Computed values

According to HSE, H substituting for O (site 3 of 4) in La3AlO6 (Cmc21) (1 in 24) has a lattice constant a of 9.373 Å, a lattice constant b of 11.75 Å, a lattice constant c of 5.633 Å, a mean distance from the doped site to its nearest neighbour of 1.796 Å and a change in volume per atom of 0.269 %.
At the GGA-PBEsol level, YSc4Hf (Amm2, orthorhombic) shows a lattice constant a of 5.132 Å, a lattice constant b of 3.278 Å, a lattice constant c of 17.29 Å, a density of 5.106 g/cm³, a mean distance to the nearest neighbour of 3.171 Å and a shortest distance between two atoms of 3.145 Å.
According to r²SCAN, a Br dopant on a Te site (site 2 of 2) in La4AsTe3 (Cmmm, orthorhombic) (1 in 12) has a lattice constant a of 9.136 Å, a lattice constant b of 12.81 Å, a lattice constant c of 4.495 Å, a mean distance from the doped site to its 6 nearest neighbours of 3.199 Å and a change in volume per atom of -0.903 %.
At the r²SCAN level, a Mn dopant on a Sn site in AgCu2SnSe4 (I-42m, tetragonal) (1 in 4) shows a lattice constant a of 5.766 Å, a lattice constant c of 11.31 Å, a mean distance from the doped site to its 4 nearest neighbours of 2.438 Å and a change in volume per atom of -1.633 %.